Calculated properties

We ran harmonic transition-state theory on rev-vdW-DF2 on the reaction Co(CH2CHCH2)(CO)3* → Co(CH2CHCH2)(CO)2* + CO* on Si-terminated CoSi2(111) precovered with 6.1 CH2CHCH2 per nm² (supercell area of 1.49 nm²) (remark: this method missed its lab check on clean surfaces' barriers; the surface itself rearranges; a lower path may have been missed; may be too fast, as any rise to the separated fragments isn't counted) and found that its log10 of the forward rate constant in s⁻¹ at 200 °C is 0.6, its log10 of the forward rate constant in s⁻¹ at 300 °C is 3.1, its log10 of the forward rate constant in s⁻¹ at 400 °C is 4.8 and its log10 γ (reaction probability per gas-phase collision with the surface, no blocking by the layer, 300 °C) is -10.3.
When the fragmentation of adsorbed Ni(CH2CHCH2)2 into Ni(CH2CHCH2) and CH2CHCH2 adspecies on Al-terminated Ni2Al3(10-11) is calculated with harmonic transition-state theory on RPBE//rev-vdW-DF2, the log10 of the forward rate constant in s⁻¹ at 200 °C is 10.6, the log10 of the forward rate constant in s⁻¹ at 300 °C is 11.0, the log10 of the forward rate constant in s⁻¹ at 400 °C is 11.2, the log10 of the reverse rate constant in s⁻¹ at 300 °C, per site at unit coverages is 3.0 and the common logarithm of the reaction probability per molecule striking the surface from the gas at 300 °C is 0.0.
We ran harmonic transition-state theory on r²SCAN+rVV10//rev-vdW-DF2 on the surface reaction CH3CH2CH2CH2_ads → CH3CH2CH2CH_ads + H_ads on tetragonal MoSi2(110) terminated by both Mo and Si atoms (remark: the same calculation in rev-vdW-DF2 missed its lab check on barriers) and found that its log10 of the forward rate constant in s⁻¹ at 200 °C is 7.2, its log10 of the forward rate constant in s⁻¹ at 300 °C is 8.2, its log10 of the forward rate constant in s⁻¹ at 400 °C is 8.9 and its log10 of the reverse rate constant in s⁻¹ at 300 °C, per site at unit coverages is 5.8.
When HCOOH* dissociation to CHOH* + O* on O/Ru(0001) with an initial coverage of 5.9 O atoms/nm² (supercell area of 1.02 nm²) is calculated with harmonic transition-state theory on rev-vdW-DF2 (remark: this method missed its lab check on clean surfaces' barriers; the barrier may be too high, as the path starts above the reactants' lowest state), the log10 of the forward rate constant in s⁻¹ at 200 °C is -0.2, the log10 of the forward rate constant in s⁻¹ at 300 °C is 2.0, the log10 of the forward rate constant in s⁻¹ at 400 °C is 3.5 and the log10 of the reverse rate constant in s⁻¹ at 300 °C, per site at unit coverages is 5.2.
When the surface reaction CCCHCHCC_ads → CCHCHCC_ads + C_ads over Rh(100) is calculated with harmonic transition-state theory on optB88-vdW//rev-vdW-DF2 (remark: the same calculation in rev-vdW-DF2 missed its lab check on barriers), the log10 of the forward rate constant in s⁻¹ at 200 °C is 0.0, the log10 of the forward rate constant in s⁻¹ at 300 °C is 2.4, the log10 of the forward rate constant in s⁻¹ at 400 °C is 4.1 and the log10 of the reverse rate constant in s⁻¹ at 300 °C, per site at unit coverages is 0.1.
We ran harmonic transition-state theory on r²SCAN+rVV10//rev-vdW-DF2 on Si3H8(ads) → SiH3SiH2SiH2(ads) + H(ads) over O-precovered (12.3 per nm²) Ru/Si-terminated RuSi(110) of the CsCl type (supercell area of 0.97 nm²) (remark: the same calculation in rev-vdW-DF2 missed its lab check on clean surfaces' barriers; the surface itself rearranges; the layer rearranges into a lower form than its reference; an adsorbed state may be short-lived; it may split as it lands; the layer has a lower arrangement that the search missed; counts from the reactant's rearranged layer; the search may have missed a lower arrangement of the layer; may include a further rebuilding of the surface) and found that its log10 of the forward rate constant in s⁻¹ at 200 °C is 4.2, its log10 of the forward rate constant in s⁻¹ at 300 °C is 5.5 and its log10 of the forward rate constant in s⁻¹ at 400 °C is 6.4.
We ran harmonic transition-state theory on rev-vdW-DF2 on the reaction CH3CH2OH* → CH2CH2OH* + H* on Mo(110) precovered with 3.6 PF3 per nm² (1.12 nm² cell) (remark: this method missed its lab check on clean surfaces' barriers) and found that its log10 of the forward rate constant in s⁻¹ at 200 °C is 6.9, its log10 of the forward rate constant in s⁻¹ at 300 °C is 7.9, its log10 of the forward rate constant in s⁻¹ at 400 °C is 8.5 and its log10 of the reverse rate constant in s⁻¹ at 300 °C, per site at unit coverages is 2.7.
We ran harmonic transition-state theory on RPBE//rev-vdW-DF2 on the reaction Ni(CH2CHCH2)(Cp)* → Ni(Cp)* + CH2CHCH2* on Ni/Si-terminated NiSi(111) precovered with 4.3 I per nm² (1.16 nm² cell) (remark: the layer rearranges into a higher form than its reference, and a lower one may exist; may be too fast, as any rise to the separated fragments isn't counted; the reactant is unbound in this method, so this means little) and found that its log10 of the forward rate constant in s⁻¹ at 200 °C is -1.6, its log10 of the forward rate constant in s⁻¹ at 300 °C is 1.0 and its log10 of the forward rate constant in s⁻¹ at 400 °C is 2.8.